C14H4S12 in P-1, +1.2% biaxial strain in the (010) plane by HSE06+D3(BJ) -> calculated bandgap 2.01 eV
trigonal Fe2In3 in P-3m1, No. 164, +2% biaxial (0001) strain at constant perpendicular cell length by PBEsol+SOC -> calculated bandgap 0.00 eV